First-principles data

Crystal  Method  Remark  Result
a single Zn adatom on bare InP(110)  transition-state theory on rev-vdW-DF2 with r²SCAN+rVV10's prefactor  the same calculation in r2SCAN+rVV10 missed its lab check on barriers; the adatom is metastable, as it's lower once it enters or rearranges the surface  hop frequency per pathway in the easiest direction at 25 °C 390000 s⁻¹; hop frequency per pathway in the easiest direction at 100 °C 9.4e+06 s⁻¹; hop frequency per pathway in the easiest direction at 250 °C 3.6e+08 s⁻¹; hop frequency per pathway in the easiest direction at 400 °C 2.7e+09 s⁻¹
adsorbed Pt monomer on ML 1T-HfSe2  transition-state theory on r²SCAN+rVV10  this method missed its lab check on barriers  hop frequency per pathway in the easiest direction at 25 °C 140 s⁻¹; hop frequency per pathway in the easiest direction at 100 °C 16000 s⁻¹; hop frequency per pathway in the easiest direction at 250 °C 3.4e+06 s⁻¹; hop frequency per pathway in the easiest direction at 400 °C 6.7e+07 s⁻¹
single W adatom on the Ta(110) surface whose outermost layer is one-quarter Cu  transition-state theory on RPBE with r²SCAN+rVV10's prefactor  not checked against measurements; the added element's arrangement is assumed  hop frequency per pathway in the easiest direction at 25 °C 1.3e-09 s⁻¹; hop frequency per pathway in the easiest direction at 100 °C 2.7e-05 s⁻¹; hop frequency per pathway in the easiest direction at 250 °C 2.1 s⁻¹; hop frequency per pathway in the easiest direction at 400 °C 1100 s⁻¹
single Ag adatom on 1.5% biaxially tensile-strained Ir(111)  transition-state theory on RPBE with r²SCAN+rVV10's prefactor  not checked against measurements  hop frequency per pathway in the easiest direction at 25 °C 3.9e+10 s⁻¹
a single W adatom on Cu(111) with Pt in a quarter of its top layer  transition-state theory on RPBE with r²SCAN+rVV10's prefactor  not checked against measurements; the adatom is metastable, as it's lower once it enters or rearranges the surface; the added element's arrangement is assumed  hop frequency per pathway in the easiest direction at 25 °C 2.3e+07 s⁻¹; hop frequency per pathway in the easiest direction at 100 °C 2.1e+08 s⁻¹; hop frequency per pathway in the easiest direction at 250 °C 2.7e+09 s⁻¹; hop frequency per pathway in the easiest direction at 400 °C 1.1e+10 s⁻¹
single Co adatom on Pt(111) with both in-plane lattice constants reduced by 3%  transition-state theory on PBEsol with r²SCAN+rVV10's prefactor  not checked against measurements  hop frequency per pathway in the easiest direction at 25 °C 8.4e+08 s⁻¹; hop frequency per pathway in the easiest direction at 100 °C 4.2e+09 s⁻¹; hop frequency per pathway in the easiest direction at 250 °C 2.6e+10 s⁻¹; hop frequency per pathway in the easiest direction at 400 °C 7.3e+10 s⁻¹
single Hf atom adsorbed on Al(111)  transition-state theory on PBEsol with r²SCAN+rVV10's prefactor  the same calculation in r2SCAN+rVV10 missed its lab check on barriers  hop frequency per pathway in the easiest direction at 25 °C 2.5e+10 s⁻¹; hop frequency per pathway in the easiest direction at 100 °C 5.4e+10 s⁻¹
a single C adatom on bare ZrN(100)  transition-state theory on r²SCAN+rVV10  this method missed its lab check on barriers; the program warned about an electronic state  hop frequency per pathway in the easiest direction at 25 °C 1.6e-22 s⁻¹; hop frequency per pathway in the easiest direction at 100 °C 1.4e-15 s⁻¹; hop frequency per pathway in the easiest direction at 250 °C 1.3e-07 s⁻¹; hop frequency per pathway in the easiest direction at 400 °C 0.0032 s⁻¹
single Fe atom adsorbed on Mg(0001)  transition-state theory on PBEsol with r²SCAN+rVV10's prefactor  the same calculation in r2SCAN+rVV10 missed its lab check on barriers; only a scale, as the barrier is under 3 kT  hop frequency per pathway in the easiest direction at 25 °C 1.4e+11 s⁻¹; hop frequency per pathway in the easiest direction at 100 °C 2.3e+11 s⁻¹; hop frequency per pathway in the easiest direction at 250 °C 4e+11 s⁻¹; hop frequency per pathway in the easiest direction at 400 °C 5.4e+11 s⁻¹
adsorbed Au monomer on ML 1T-PtSe2  transition-state theory on HSE06//r²SCAN+rVV10 with r²SCAN+rVV10's prefactor  the same calculation in r2SCAN+rVV10 missed its lab check on barriers; the program warned about an electronic state; may depend on the cell and k-mesh  hop frequency per pathway in the easiest direction at 25 °C 4.7e+08 s⁻¹; hop frequency per pathway in the easiest direction at 100 °C 2.2e+09 s⁻¹; hop frequency per pathway in the easiest direction at 250 °C 1.3e+10 s⁻¹; hop frequency per pathway in the easiest direction at 400 °C 3.5e+10 s⁻¹
a single Ag adatom on Rh(100)  transition-state theory on RPBE with r²SCAN+rVV10's prefactor  the same calculation in r2SCAN+rVV10 missed its lab check on barriers  hop frequency per pathway in the easiest direction at 25 °C 1.8e+06 s⁻¹; hop frequency per pathway in the easiest direction at 100 °C 3.1e+07 s⁻¹; hop frequency per pathway in the easiest direction at 250 °C 7.7e+08 s⁻¹; hop frequency per pathway in the easiest direction at 400 °C 4.6e+09 s⁻¹
single Fe atom adsorbed on Ni(100)  transition-state theory on r²SCAN+rVV10 with RPBE's prefactor  this method missed its lab check on barriers  hop frequency per pathway in the easiest direction at 25 °C 1.8 s⁻¹; hop frequency per pathway in the easiest direction at 100 °C 530 s⁻¹; hop frequency per pathway in the easiest direction at 250 °C 350000 s⁻¹; hop frequency per pathway in the easiest direction at 400 °C 1.3e+07 s⁻¹
single Mn adatom on 3% biaxially tensile-strained Ag(111)  transition-state theory on PBEsol with r²SCAN+rVV10's prefactor  not checked against measurements; only a scale, as the barrier is under 3 kT  hop frequency per pathway in the easiest direction at 25 °C 2.2e+11 s⁻¹; hop frequency per pathway in the easiest direction at 100 °C 3.3e+11 s⁻¹; hop frequency per pathway in the easiest direction at 250 °C 5.3e+11 s⁻¹; hop frequency per pathway in the easiest direction at 400 °C 6.8e+11 s⁻¹
adsorbed Sb monomer on ML 1T-SnS2  transition-state theory on HSE06//r²SCAN+rVV10 with r²SCAN+rVV10's prefactor  the same calculation in r2SCAN+rVV10 missed its lab check on barriers; the program warned about an electronic state; only a scale, as the barrier is under 3 kT  hop frequency per pathway in the easiest direction at 400 °C 8.6e+11 s⁻¹
single Sb atom adsorbed on Ti(0001)  transition-state theory on PBEsol  the same calculation in r2SCAN+rVV10 missed its lab check on barriers; the program warned about an electronic state; only a scale, as the barrier is under 3 kT  hop frequency per pathway in the easiest direction at 100 °C 1.3e+11 s⁻¹; hop frequency per pathway in the easiest direction at 250 °C 2.9e+11 s⁻¹; hop frequency per pathway in the easiest direction at 400 °C 4.4e+11 s⁻¹
a single Ti adatom on monolayer h-BN under 1.5% of biaxial tension  transition-state theory on HSE06//r²SCAN+rVV10 with r²SCAN+rVV10's prefactor  the same calculation in r2SCAN+rVV10 missed its lab check on barriers  hop frequency per pathway in the easiest direction at 25 °C 4.4e+09 s⁻¹; hop frequency per pathway in the easiest direction at 100 °C 1.9e+10 s⁻¹; hop frequency per pathway in the easiest direction at 250 °C 9.8e+10 s⁻¹; hop frequency per pathway in the easiest direction at 400 °C 2.5e+11 s⁻¹
single Ti adatom on bare TiN(111), ending in Ti  transition-state theory on rev-vdW-DF2  the same calculation in r2SCAN+rVV10 missed its lab check on barriers; the search for paths was incomplete  hop frequency per pathway in the easiest direction at 25 °C 5.4e+10 s⁻¹; hop frequency per pathway in the easiest direction at 100 °C 1.2e+11 s⁻¹
single Cr adatom on clean NiAl(110)  transition-state theory on rev-vdW-DF2 with r²SCAN+rVV10's prefactor  the same calculation in r2SCAN+rVV10 missed its lab check on barriers  hop frequency per pathway in the easiest direction at 25 °C 3.9e+07 s⁻¹; hop frequency per pathway in the easiest direction at 100 °C 3.8e+08 s⁻¹; hop frequency per pathway in the easiest direction at 250 °C 5.2e+09 s⁻¹; hop frequency per pathway in the easiest direction at 400 °C 2.2e+10 s⁻¹
single Cl adatom on clean MgO(100)  transition-state theory on HSE06//r²SCAN+rVV10 with r²SCAN+rVV10's prefactor  the same calculation in r2SCAN+rVV10 missed its lab check on barriers  hop frequency per pathway in the easiest direction at 25 °C 2300 s⁻¹; hop frequency per pathway in the easiest direction at 100 °C 130000 s⁻¹; hop frequency per pathway in the easiest direction at 250 °C 1.4e+07 s⁻¹; hop frequency per pathway in the easiest direction at 400 °C 1.8e+08 s⁻¹
a single Ir adatom on monolayer WS2 under 3% of biaxial tension  transition-state theory on PBEsol with r²SCAN+rVV10's prefactor  the same calculation in r2SCAN+rVV10 missed its lab check on barriers  hop frequency per pathway in the easiest direction at 25 °C 9.8e-14 s⁻¹; hop frequency per pathway in the easiest direction at 100 °C 1.6e-08 s⁻¹; hop frequency per pathway in the easiest direction at 250 °C 0.015 s⁻¹; hop frequency per pathway in the easiest direction at 400 °C 29 s⁻¹
single Ag atom adsorbed on Zr(0001)  transition-state theory on PBEsol  the same calculation in r2SCAN+rVV10 missed its lab check on barriers; only a scale, as the barrier is under 3 kT  hop frequency per pathway in the easiest direction at 25 °C 1.9e+11 s⁻¹; hop frequency per pathway in the easiest direction at 100 °C 2.8e+11 s⁻¹; hop frequency per pathway in the easiest direction at 250 °C 4.4e+11 s⁻¹; hop frequency per pathway in the easiest direction at 400 °C 5.7e+11 s⁻¹
isolated Y adatom on H-covered Ru(0001) (1 ML H, fcc sites)  transition-state theory on r²SCAN+rVV10  this method missed its lab check on barriers; the adatom is metastable, as it's lower once it enters or rearranges the surface  hop frequency per pathway in the easiest direction at 25 °C 6900 s⁻¹; hop frequency per pathway in the easiest direction at 100 °C 340000 s⁻¹; hop frequency per pathway in the easiest direction at 250 °C 2.8e+07 s⁻¹; hop frequency per pathway in the easiest direction at 400 °C 3.3e+08 s⁻¹
single Zn atom adsorbed on Hf(0001)  transition-state theory on r²SCAN+rVV10 with PBEsol's prefactor  this method missed its lab check on barriers; the slab's magnetism may be an artefact  hop frequency per pathway in the easiest direction at 25 °C 2.9e+08 s⁻¹; hop frequency per pathway in the easiest direction at 100 °C 1.7e+09 s⁻¹; hop frequency per pathway in the easiest direction at 250 °C 1.3e+10 s⁻¹; hop frequency per pathway in the easiest direction at 400 °C 4.2e+10 s⁻¹
a single Cu adatom on Au(111) under 3% of biaxial tension  transition-state theory on RPBE with r²SCAN+rVV10's prefactor  not checked against measurements; only a scale, as the barrier is under 3 kT  hop frequency per pathway in the easiest direction at 100 °C 2.7e+11 s⁻¹; hop frequency per pathway in the easiest direction at 250 °C 5.4e+11 s⁻¹; hop frequency per pathway in the easiest direction at 400 °C 8e+11 s⁻¹
a single Cl adatom on bare α-quartz SiO2(0001), closed by siloxane bridges  transition-state theory on rev-vdW-DF2  the same calculation in r2SCAN+rVV10 missed its lab check on barriers; the prefactor is assumed, and may be tenfold off; only a scale, as the barrier is under 3 kT  hop frequency per pathway in the easiest direction at 100 °C 4.4e+11 s⁻¹; hop frequency per pathway in the easiest direction at 250 °C 1.4e+12 s⁻¹; hop frequency per pathway in the easiest direction at 400 °C 2.9e+12 s⁻¹
single P atom adsorbed on Nb(110)  transition-state theory on PBEsol with r²SCAN+rVV10's prefactor  the same calculation in r2SCAN+rVV10 missed its lab check on barriers  hop frequency per pathway in the easiest direction at 25 °C 42 s⁻¹; hop frequency per pathway in the easiest direction at 100 °C 6800 s⁻¹; hop frequency per pathway in the easiest direction at 250 °C 2.2e+06 s⁻¹; hop frequency per pathway in the easiest direction at 400 °C 5.5e+07 s⁻¹
single Rh atom adsorbed on Os(0001)  transition-state theory on r²SCAN+rVV10  this method missed its lab check on barriers  hop frequency per pathway in the easiest direction at 25 °C 6400 s⁻¹; hop frequency per pathway in the easiest direction at 100 °C 370000 s⁻¹; hop frequency per pathway in the easiest direction at 250 °C 3.8e+07 s⁻¹; hop frequency per pathway in the easiest direction at 400 °C 4.9e+08 s⁻¹
single Zr adatom supported on a MoTe2 monolayer sheet  transition-state theory on HSE06//r²SCAN+rVV10 with r²SCAN+rVV10's prefactor  the same calculation in r2SCAN+rVV10 missed its lab check on barriers  hop frequency per pathway in the easiest direction at 25 °C 15000 s⁻¹; hop frequency per pathway in the easiest direction at 100 °C 810000 s⁻¹; hop frequency per pathway in the easiest direction at 250 °C 7.6e+07 s⁻¹; hop frequency per pathway in the easiest direction at 400 °C 9.4e+08 s⁻¹
single Ga atom adsorbed on Pd(111)  transition-state theory on RPBE with PBEsol's prefactor  the same calculation in r2SCAN+rVV10 missed its lab check on barriers; the slab's magnetism may be an artefact  hop frequency per pathway in the easiest direction at 25 °C 8.7e+09 s⁻¹; hop frequency per pathway in the easiest direction at 100 °C 2.7e+10 s⁻¹; hop frequency per pathway in the easiest direction at 250 °C 9.8e+10 s⁻¹
single Cl adatom on bare rutile TiO2(110)  transition-state theory on PBEsol with r²SCAN+rVV10's prefactor  the same calculation in r2SCAN+rVV10 missed its lab check on barriers; depends on the slab's thickness  hop frequency per pathway in the easiest direction at 25 °C 2.6e+06 s⁻¹; hop frequency per pathway in the easiest direction at 100 °C 4.5e+07 s⁻¹; hop frequency per pathway in the easiest direction at 250 °C 1.2e+09 s⁻¹; hop frequency per pathway in the easiest direction at 400 °C 7.2e+09 s⁻¹
a single Rh adatom on Fe(100)  transition-state theory on RPBE  the same calculation in r2SCAN+rVV10 missed its lab check on barriers  hop frequency per pathway in the easiest direction at 25 °C 1.5e-08 s⁻¹; hop frequency per pathway in the easiest direction at 100 °C 0.00018 s⁻¹; hop frequency per pathway in the easiest direction at 250 °C 8.2 s⁻¹; hop frequency per pathway in the easiest direction at 400 °C 3100 s⁻¹
single In atom adsorbed on Mo(100)  transition-state theory on PBEsol  the same calculation in r2SCAN+rVV10 missed its lab check on barriers  hop frequency per pathway in the easiest direction at 25 °C 0.0024 s⁻¹; hop frequency per pathway in the easiest direction at 100 °C 2.7 s⁻¹; hop frequency per pathway in the easiest direction at 250 °C 8100 s⁻¹; hop frequency per pathway in the easiest direction at 400 °C 680000 s⁻¹